[r²SCAN] Pd9Al2Te in P4/mmm: real part ε1 of the complex permittivity for 633 nm light = -4.8, imaginary part of the relative permittivity at 633 nm = 31
[r²SCAN] LaMg₄Ru in No. 51: real part ε1 of the complex permittivity for 633 nm light = -4.4, imaginary part of the relative permittivity at 633 nm = 16
[r²SCAN] ScTiCuZn in F-43m: real part ε1 of the complex permittivity for 633 nm light = -3.7, imaginary part of the relative permittivity at 633 nm = 9.1
[r²SCAN] Ag₆Zn₆In in No. 191: real part ε1 of the complex permittivity for 633 nm light = -25, imaginary part of the relative permittivity at 633 nm = 21
[r²SCAN] La₆Mg₂₃Ir in No. 225: real part ε1 of the complex permittivity for 633 nm light = -16, imaginary part of the relative permittivity at 633 nm = 20
[r²SCAN] Mg2TlIn in R-3m: real part ε1 of the complex permittivity for 633 nm light = -14, imaginary part of the relative permittivity at 633 nm = 18
[r²SCAN] Ba₂Pd₄SnSb₃ in No. 115: real part ε1 of the complex permittivity for 633 nm light = -6.5, imaginary part of the relative permittivity at 633 nm = 8.0
[r²SCAN] W5RhIr4 in P4/mmm: real part ε1 of the complex permittivity for 633 nm light = 5.1, imaginary part of the relative permittivity at 633 nm = 33
[r²SCAN] YZrSi₂ in No. 26: real part ε1 of the complex permittivity for 633 nm light = 4.7, imaginary part of the relative permittivity at 633 nm = 16
[r²SCAN] Mg₄PtCu₂ in No. 166: real part ε1 of the complex permittivity for 633 nm light = -16, imaginary part of the relative permittivity at 633 nm = 21
[r²SCAN] Ba₂Pd₈As in No. 38: real part ε1 of the complex permittivity for 633 nm light = -0.69, imaginary part of the relative permittivity at 633 nm = 19
[r²SCAN] Sc₃PbB in No. 221: real part ε1 of the complex permittivity for 633 nm light = 8.3, imaginary part of the relative permittivity at 633 nm = 19